Calculated properties

When MgZn2N2 (space group P-3m1) is calculated with DFT (r2SCAN), the lattice contribution to the thermal conductivity along a at room temperature (Boltzmann transport, r2SCAN functional) is 3.60 W/m·K, the lattice thermal conductivity along the b axis at room temperature (BTE, r2SCAN) is 3.60 W/m·K, the phonon thermal conductivity along the c axis at room temperature from r2SCAN Boltzmann transport calculations is 3.77 W/m·K, the Λ at κ_cum/κL = 0.5 (r2SCAN phonon BTE, 300 K) is 6.1 nm, the Tr(κL)/3 of the isotopically pure material at room temperature (BTE, r2SCAN functional) is 3.68 W/m·K and the relative weight of four-phonon processes in the scattering of heat-conducting phonons at room temperature (r2SCAN Boltzmann transport) is 23.4 %.